DFT results

Compound & Symmetry & Case & Functional & Remark & Result & experiment \\
\hline
AgNiP & I4/mmm & - & LDA & - & density of states within about 0.2 eV of the Fermi level 0.595 states/eV per atom & - \\
Ga3BP4 & R3m & - & GFN1-xTB (tight binding) & - & elastic constant C44 39.10 GPa; Poisson's ratio (Hill average) 0.291; Vickers hardness (empirical estimate) 6.072 GPa; longitudinal speed of sound in a polycrystal 6.179 km/s; transverse speed of sound in a polycrystal 3.353 km/s; elastic Debye temperature 410.6 K & - \\
Ba₂TiMnSe₆ & P-3m1 & +2.25% biaxial strain in the (0001) plane & HSE & not the ground state & density of states within about 0.2 eV of the Fermi level 0.090 states/eV per atom; spin polarisation near the Fermi level 88.74 %; largest spin moment on one atom 3.706 μB; energy relative to the unstrained cell 6.553 meV/atom; mean in-plane stress, positive in tension 1.750 GPa & - \\
AgAsN2 & I-42d & - & r²SCAN & doubtful & mean electronic relative permittivity 6.762; long-wavelength refractive index (mean over directions) 2.600 & - \\
ZrHf2SSe5 & P3m1 & - & r2SCAN+D3(BJ) & - & hole mass (harmonic mean over directions) 0.288 m_e & - \\
ordered In₀.₂₅Ga₀.₇₅As₀.₅Sb₀.₅ & R3m & - & GGA-PBEsol & - & bulk modulus 54 GPa & - \\
SnSi4Ge2C & Pm & - & PET-MAD-S 1.6 (machine-learned potential) & - & shear modulus (Hill average) 51.73 GPa; Young's modulus (Hill average) 128.4 GPa; highest zone-centre vibration of the computed cell 747.5 cm⁻¹; energy of mixing from SnSi6C and SnGe6C in the Pm structure -5.719 meV/atom; Poisson's ratio (Hill average) 0.242; longitudinal speed of sound in a polycrystal 6.064 km/s & - \\
PtSnSe & Pca2₁ & - & GGA-PBEsol & - & calculated smallest direct gap 0.448 eV & - \\
NiPdZn₂As₂ & P-4m2 & - & BEEF-vdW & without LO-TO splitting & top optical phonon 218 cm⁻¹ & - \\
ordered Cs₀.₅Rb₀.₅VN₂ & F-43m & - & GGA-PBEsol & without LO-TO splitting & top optical phonon 1055 cm⁻¹ & - \\
GePb₃C₃Sn & Pmm2 & - & HSE & - & density of states within about 0.2 eV of the Fermi level 0.124 states/eV per atom & - \\
SrCu₂GeS₂Se₂ & C2 & - & HSE & - & volume 22.9 Å³ per atom & - \\
Al₂Te₅ & Cmc2₁ & +1% biaxial strain in the (001) plane & rVV10 & - & volume 34.1 Å³ per atom & - \\
YSi₂ & P6/mmm & +1.6% uniaxial strain along [0001] & GGA-PBEsol & doubtful & energy relative to the unstrained cell 1.846 meV/atom & - \\
ZnLaPt₂Al₂ & P-3m1 & on the lattice of MgLaPt2Al2 & HSE & without LO-TO splitting & top optical phonon 284 cm⁻¹ & - \\
PtPd₅ & P-6m2 & - & PET-OMat-S (machine-learned potential) & - & bulk modulus 174 GPa & - \\
MgScPtAu & F-43m & on the lattice of MgScPtCu & LDA & without LO-TO splitting & top optical phonon 312 cm⁻¹ & - \\
ordered Al₀.₅InGa₀.₅O₃ & P-6m2 & on the lattice of ScIn2GaO6 & r²SCAN & - & lowest optical phonon at the zone centre (negative if imaginary) 85.63 cm⁻¹ & - \\
Na₄BaP₂ & R-3m & - & PET-MAD-S 1.6 (machine-learned potential) & - & energy of formation -0.68 eV per atom & - \\
Mg₄Se₃O₅ & R3 & - & GGA-PBEsol & - & hole mass (harmonic mean over directions) 1.697 m_e; highest zone-centre vibration of the computed cell 766.9 cm⁻¹ & - \\
Mg2Zn4Se3Te3 & P3m1 & - & LDA & doubtful: it includes the strain energy of another functional's geometry & energy of formation -0.64 eV per atom & - \\
CdSiP₂ & I-42d & at 1 GPa & HSE & - & calculated smallest direct gap 2.005 eV & CdSiP2 (chalcopyrite, I-42d) at ambient pressure: smallest direct gap = 2.75 eV (300 K, electroreflectance) \\
ordered LaY₂Sn₀.₅Si₀.₅C & I4/mmm & - & vdW-DF3-opt1 & - & volume 23.9 Å³ per atom & - \\
In₂Al₅Sb₄As₃ & R3m & at 3 GPa & PET-OMAD-S+D3(BJ) (machine-learned potential) & - & volume 25.8 Å³ per atom & - \\
Ba₂SrSiO₅ & I4/mcm & - & r2SCAN+D3(BJ) & - & mean electron mass 1.12 electron masses & - \\
Pb₃SnSeTe₃ & P4/mmm & +3% biaxial strain in the (001) plane & HSE & - & calculated smallest direct gap 0.366 eV & - \\
Ti₂Ru₄IrAl₃ & P4mm & - & PET-OMat-S (machine-learned potential) & - & bulk modulus 205 GPa & - \\
ScNi₄Pb & Cmmm & - & HSE & without LO-TO splitting & top optical phonon 326 cm⁻¹ & - \\
LaYSbC2 & I4mm & - & LDA & doubtful & density of states within about 0.2 eV of the Fermi level 0.404 states/eV per atom & - \\
Li₂ThGeSe₄ & P2/m & - & GGA-PBEsol & - & volume 22.7 Å³ per atom & - \\
ordered NaGa₀.₅Al₀.₅O₂ & I-4 & - & GGA-PBEsol & - & static permittivity 7.1 & - \\
O1-NiO₂ & P-3m1 & - & LDA & - & calculated band gap 0.71 eV & - \\